First-principles data

## amorphous multicomponent oxide with In, Ga and Zn cations in a mole ratio of 1:1:4, O atom (bonded to 1 In, 1 Ga and 1 Zn at 1.81 to 2.15 Å), defect-free, quenched sample 3
LAK on r2SCAN geometries results
remark: such values missed their lab check; a learned potential made the glass
¹⁷O NMR quadrupolar coupling parameter C_Q: 4.33 MHz

## bare α-Al2O3(0001) slab, band of the Si-O stretch of O bonded to three Al and Si (mixed with the skeletal bend at Al bonded to six O; symmetric Al-O stretch of O bonded to three Al and Si; one mode per cell) at the reacting site after the step SiMe3(NMe2) → SiMe3* + NMe2*, 1.4 nm² cell
rev-vdW-DF2 results
remark: not checked against measurements; the product may have lower forms; less sure, as it couples to atoms that were held
IIR per cell (E ⊥ surface): 110 km/mol

## polar orthorhombic (Pca21) Hf0.5Zr0.5O2 with uncompensated vacancies on 1.56% of the O sites, (111) film at -2% biaxial strain, one quasi-random Hf16Zr16O63 cell, single domain, axis 1 the long one and 3 along the polarization as counted from fluorite
r2SCAN+rVV10 results
remark: not checked against measurements
d33,f (clamped film, out-of-plane): -3.80 pm/V

## Si (Fd-3m), ordered alloy with Ge on 1 of 2 Si sites, neutral SiGe cell of symmetry F-43m, in shear on (111) along [11-2], other stresses relaxed
DFT-r2SCAN results
bond distance r_Si–Ge (bond with the largest elongation, shear strain 38.5%): 2.480 Å

## one In atom on free-standing graphene with a trivacancy
rev-vdW-DF2 on r2SCAN+rVV10 geometries results
remark: the same calculation in r2SCAN+rVV10 missed its lab check
Eb at the lowest-energy site, relative to the free atom (positive = bound): 2.31 eV
saddle-point energy for permeation relative to the free atom: -2.28 eV
energy at the most stable site relative to an adatom on the pristine sheet: -1.36 eV
transition-state energy for passing through the sheet, relative to an adatom on the pristine sheet: -1.34 eV

## tetragonal C2NiSc (P4/nmm, tetragonal), r2SCAN structure
DFT-PBEsol results
ballistic conductance per unit area across the (001) plane: 0.607 ×10¹⁵ S/m²
ballistic conductance per unit area across the (100) plane: 0.554 ×10¹⁵ S/m²
ballistic conductance per unit area across the (110) plane: 0.585 ×10¹⁵ S/m²
ballistic conductance per unit area across the (101) plane: 0.581 ×10¹⁵ S/m²
ballistic conductance per unit area across the (111) plane: 0.589 ×10¹⁵ S/m²

## self-standing TiO2(001) film of 2 cationic layers derived from the bulk brookite structure, indexed on a 9.2 × 5.4 × 5.1 Å cell, bare
one-shot HSE06 on r2SCAN+rVV10 orbitals and geometries results
remark: not checked against measurements; the film left that phase as it relaxed, and what it became depends on the search; one-shot gaps come out too wide in this compound; the k-mesh can miss a band edge
electron affinity E_vac − EC (avg. of both sides): 3.54 eV
calculated band gap Eg (counting any surface states): 5.87 eV

## rutile SnO2(110) fluorinated to a coverage of 9.3 F atoms/nm², reaction Sn(acac)* + F* + Sn(acac)2(g) → Sn(acac)2* + SnF(acac)(g) at a top Sn atom (originally bonded to 5 O and 1 F), 1.29 nm² cell
rev-vdW-DF2//r2SCAN+rVV10 results
remark: not checked against measurements; a state may be metastable; sensitive to the slab's thickness
ΔE_uptake of the ligand: 0.82 eV

## hole-induced peroxide defect (self-trapped holes, net charge +2) in underdense amorphous InGaZnO4 (5.53 g/cm³), on atoms within a few Å of an O site at the top of the valence band, originally bonded to Zn at 1.92 Å, Zn at 1.93 Å, Zn at 2.03 Å, In at 2.13 Å
HSE06 (relaxed in HSE06) results
remark: a learned potential made the glass; not checked against measurements, and a related check on crystals missed; one site in one model
effective electron–electron correlation energy U: -0.90 eV

## F* + NH3* → HF* + NH2* on Al-terminated RuAl(100)
rev-vdW-DF2 results
N-H separation at the saddle point for the dissociating bond: 1.74 Å
TS H···F distance (bond formation): 0.97 Å
transition-state imaginary-mode wavenumber with immobile slab atoms, sign dropped: 108 cm⁻¹
net Bader charge of the adsorbate at the transition state: -0.92 e
ZPE difference between transition state and initial state: -0.07 eV

## initially bare AlN(10-10), after adsorbing 4.3 Cl per nm², reaction Cl(g) → Cl(surface), 0.93 nm² cell
r2SCAN+rVV10 results
remark: not checked against measurements; a rebuilt layer, which a real surface needn't reach
average reaction energy from zero to this coverage: -3.43 eV

## clean W(110) surface, C atom (in CH3; bonded to 3 H, and to 3 W of the surface; one of 2 alike) of reacted AlMe3 (split into CH3Al (on W) and 2 × CH3 (on W)), coverage 0.88 per nm²
RPBE ΔSCF on r2SCAN+rVV10 geometries results
remark: its lab check passed, but had no case like this; other products may be lower
C 1s core-level binding energy (CLBE, Fermi-level reference, aligned to one measured peak): 284.42 eV

## the gas-phase dissociation InCl(NH2) → In(NH2) + Cl
r2SCAN-D4//ωB97X-D3(BJ) results
remark: not checked against measurements
bond dissociation energy at 0 K: 2.47 eV

## fluorine interstitial (F_i) in a-In-Ga-Zn-O with In:Ga:Zn = 2:2:1, at a site where it rests at charge -1 as a fluoride ion, with F bonded to In at 2.19 Å, Ga at 2.21 Å, In at 2.21 Å, Fermi level at the conduction band minimum, against ½F2
DD-PBE0 results
remark: a learned potential made the glass; not checked against measurements; one site in one model
energy of formation for charge state -1: -3.49 eV

## the gas-phase reaction SiMe3(OEt) + HF → SiMe2F(OEt) + CH4
transition-state theory on ωB97M(2)//PBE0-D3(BJ) results
remark: not checked against measurements; the barrier from the reactants' complex may be much higher
base-10 logarithm of the per-molecule reaction rate in s⁻¹ at 200 °C and p(co-reactant) = 100 Pa: -12.6
base-10 logarithm of the per-molecule reaction rate in s⁻¹ at 300 °C and p(co-reactant) = 100 Pa: -10.0
base-10 logarithm of the per-molecule reaction rate in s⁻¹ at 400 °C and p(co-reactant) = 100 Pa: -8.2

## hydrogenated amorphous silicon nitride (SiN:H) with 20% H (modelled as Si44N62H26), reaction Si-N + H2 → Si-H + H-N of one molecule with one Si-N bond, at one 1.8 Å bond picked as typical, with the attacked Si bonded to 4 N, and the leaving N to 3 Si at angles of 113° and 140° to the bond, before the molecule comes
r2SCAN+rVV10 results
remark: the glass is a bond-switching model
Bader charge on the attacked Si atom: 3.08 e
Bader charge of the leaving nitrogen: -2.30 e

## ethylenediamine-promoted hydrolytic cleavage of the Si–N bond of Si(NH2)3-NH2 (a cluster representing silicon nitride) in water, 3 further explicit waters, etchant at 1 mol/L, associative path
ωB97M-V/C-PCM//B3LYP-D4 results
remark: this method missed its lab check
ΔG of the product complex vs. separated reactants (25 °C): -24.4 kJ mol⁻¹

## amorphous SiO2 with 4.1 OH per 100 Å² of surface, reaction O-H* + Ru(tmm)(CO)3 → O-Ru(CO)3(tmm·H)* (Ru(tmm)(CO)3 = tricarbonyl(trimethylenemethane)ruthenium) at a full inhibitor layer of (3-aminopropyl)triethoxysilane (bound by APTES + H* → SiC7H18NO2* + C2H6O; 1.4 per nm²), 1.45 nm² cell, gas at 10 Pa
transition-state theory on HSE06-D3(BJ)//r2SCAN+rVV10 results
remark: not checked against measurements; an unconfirmed saddle; one patch of a glass that a learned potential made; the product can fall back, so it assumes a further step that takes 1 s; the slab has a lower form; with estimated vibrations
base-10 logarithm of the per-site net rate in s⁻¹ at 150 °C, assuming no competing reactions: -19.8
base-10 logarithm of the per-site net rate in s⁻¹ at 250 °C, assuming no competing reactions: -18.7
base-10 logarithm of the per-site net rate in s⁻¹ at 350 °C, assuming no competing reactions: -18.0

## Cu2O (Pn-3m), Mg on Cu's site, in its lowest form at each charge
DFT-HSE06 results
remark: not checked against measurements
lowest principal value of the force dipole tensor at defect charge q = +1, Fermi level at the top of the valence band (positive when it dilates the crystal): -8.4 eV
middle eigenvalue of the elastic dipole tensor, charge state +1, EF at the valence band maximum (positive for lattice expansion): -6.7 eV
P1 in the +1 charge state for EF = Ev (elastic dipole principal values ordered P1 ≥ P2 ≥ P3, positive for dilatation of the crystal): -5.1 eV

## otherwise adsorbate-free Si(001)-(2×1) capped by one monolayer of Ge, reaction BH* → B* + H* (decomposition of an adsorbed fragment; the group's H moves to a surface Ge atom that is three or more bonds from its site) bridging neighbouring atoms of two dimers in one row (Ge and Ge), 2.36 nm² cell
RPBE//r2SCAN+rVV10 results
remark: not checked against measurements; the reference surface relaxed to a lower form; the surface rearranged as it relaxed
reaction energy to the product at the most stable site found: 0.85 eV

## amorphous multicomponent oxide with In, Ga and Zn cations in a mole ratio of 3:1:1, O atom (bonded to 3 In; to 4 In without the defect; 3.29 Å from the defect) at an O vacancy holding one H (charge +1; as H on metal; the missing O was bonded to 3 In and 1 Ga; nearest metals Ga at 1.7 Å, In at 2.3 Å, In at 2.6 Å, In at 2.7 Å and In at 3.3 Å)
LAK on r2SCAN geometries results
remark: such values missed their lab check; a learned potential made the glass; the sign means little, as η is near 1
¹⁷O NMR quadrupolar coupling parameter C_Q: -4.28 MHz

## amorphous multicomponent oxide with In, Ga and Zn cations in a mole ratio of 5:1:6, O atom (bonded to 2 In and 1 Zn; 3.40 Å from the defect) at an O vacancy holding one H (charge +1; as H on metal; the missing O was bonded to 1 In, 1 Ga and 2 Zn; nearest metals Ga at 1.8 Å, Zn at 2.0 Å, In at 2.1 Å, Zn at 2.7 Å and Zn at 3.0 Å)
DFT-r2SCAN results
remark: not checked against measurements; a learned potential made the glass; without the cell's charged background, about 0.2 eV higher per unit of positive charge; with the core hole its sign may differ
O 1s binding energy shift in the initial-state approximation, relative to the O mean in the pristine film: 0.00 eV
O 1s binding energy shift in the initial-state approximation, relative to the same atom without the defect: 0.08 eV

## aqueous cleavage of the Si-C bond of Si(OH)3-C2H5 (a cluster model of a low-k film, as made or after a plasma) by water, 3 further explicit waters, in pure water, an alternative to the lowest path found, direct path with no adduct
ωB97M-V/SMD//B3LYP-D4 results
remark: this method missed its lab check
ΔG‡(25 °C, largest rise from reactants or any earlier minimum): 206.9 kJ mol⁻¹

## CF2 adsorbed on the Co(0001) surface
optB88-vdW//rev-vdW-DF2 results
remark: the same calculation in rev-vdW-DF2 missed its lab check
ΔE_form with HF, CH4 and H2 gases as the energy reference: 2.21 eV

## gas-phase dissociative electron attachment e⁻ + HfCp2Me → HfCpMe + Cp⁻
r2SCAN-D4//ωB97X-D3(BJ) results
remark: not checked against measurements
thermochemical onset at 0 K: 2.96 eV

## amorphous In-Zn oxide (In:Zn = 1:1), Zn atom (bonded to 4 O at 1.90 to 2.09 Å), defect-free, quenched sample 1
HSE06 on r2SCAN geometries results
remark: such values missed their lab check; a learned potential made the glass; the sign means little, as η is near 1
⁶⁷Zn quadrupole coupling constant (C_Q): -32.2 MHz

## dissociation of adsorbed CCCHCHCHO into adsorbed CHCHCHCC and O on Cu(111)
rev-vdW-DF2 results
C-O separation at the saddle point for the dissociating bond: 2.03 Å
transition-state imaginary-mode wavenumber with immobile slab atoms, sign dropped: 366 cm⁻¹
net Bader charge of the adsorbate at the transition state: -1.46 e
ZPE difference between transition state and initial state: -0.07 eV

## amorphous multicomponent oxide with In, Ga and Zn cations in a mole ratio of 4:1:1, O atom (bonded to 2 In and 2 Ga; 3.29 Å from the defect) at interstitial H (charge -1; as H on metal; nearest metals In at 1.8 Å, In at 2.1 Å, Zn at 2.2 Å, Zn at 2.8 Å and Ga at 3.0 Å)
DFT-r2SCAN results
remark: not checked against measurements; a learned potential made the glass; the structure isn't a minimum in HSE06; usually not the lowest form at this charge; without the cell's charged background, about 0.2 eV higher per unit of positive charge; with the core hole its sign may differ
O 1s binding energy shift in the initial-state approximation, relative to the O mean in the pristine film: 0.48 eV
O 1s binding energy shift in the initial-state approximation, relative to the same atom without the defect: 0.06 eV

## gas-phase reaction [ZnH(NMe2)]2 → 2 ZnH(NMe2)
a collision-limit estimate on PBE0-D3(BJ) results
remark: not checked against measurements
log₁₀ of the upper-bound high-pressure-limit rate coefficient in s⁻¹ at 200 °C: 4.1
log₁₀ of the upper-bound high-pressure-limit rate coefficient in s⁻¹ at 300 °C: 6.6
log₁₀ of the upper-bound high-pressure-limit rate coefficient in s⁻¹ at 400 °C: 8.3

## baddeleyite-type hafnium oxide, hafnium-site rhodium, net spin 0 μB at charge -1 and 1 μB at charge -2
DFT-HSE06 results
remark: such values missed their lab check
structural relaxation energy of the q = -1 state from the atomic positions of the q = -2 state: 1.45 eV
Huang–Rhys S of the final charge state -1 after a vertical transition at the geometry of charge state -2: 33
effective vibrational energy ħΩ of the charge -1 state along the -1/-2 configuration coordinate: 39 meV
structural relaxation energy of the q = -2 state from the atomic positions of the q = -1 state: 1.29 eV
Huang–Rhys S of the final charge state -2 after a vertical transition at the geometry of charge state -1: 35
effective vibrational energy ħΩ of the charge -2 state along the -1/-2 configuration coordinate: 32 meV

## CHCHCHC(CH)CHC adsorbed on the Ru(0001) surface
rev-vdW-DF2 results
shortest C-Ru distance (adsorbate C, surface Ru): 1.97 Å
shortest H-Ru distance (adsorbate H, surface Ru): 1.96 Å
maximum C–C bond distance in the adsorbate: 1.48 Å
intramolecular C–H bond length of the adsorbed species: 1.16 Å

## gaseous WCpH2, name: (cyclopentadienyl)dihydridotungsten
ωB97M-V//ωB97X-D3(BJ) results
remark: not checked against measurements; a ground state's spin is unsure
vertical ionization potential: 7.41 eV
adiabatic ionization energy: 6.87 eV
EA (vertical): 0.82 eV
adiabatic electron affinity: 0.81 eV